Calculations on neutral Vac(Al) (site 2 of 2) in Ti₂NbRu₆Al₃ (space group C2/m) (24-atom supercell, referenced to the pure elements) with r²SCAN+rVV10 (remark: doubtful: it includes the strain energy of another functional's geometry) yield a defect formation energy of 5.38 eV.